Calculated properties

Task: estimate the a collision-limit estimate on PBE0-D3(BJ) result for the gas-phase reaction SbCl3(NHMe2) → SbCl3 + HNMe2 (remark: not checked against measurements).
Answer: log₁₀ of the upper-bound high-pressure-limit rate coefficient in s⁻¹ at 200 °C 11.5 and log₁₀ of the upper-bound high-pressure-limit rate coefficient in s⁻¹ at 300 °C 12.7

Q: What does RPBE//r2SCAN+rVV10 give for the reaction O(surface) + Br2(g) → 2 Br(surface) + 1/2 O2(g) on originally bare rutile-type TiO2(110) slab with 3.5 O nm⁻² removed and 2 Br added in place of each (1.15 nm² cell) (remark: not checked against measurements; sensitive to the slab's thickness)?
A: The mean ΔE_rxn from zero up to this coverage is 1.55 eV.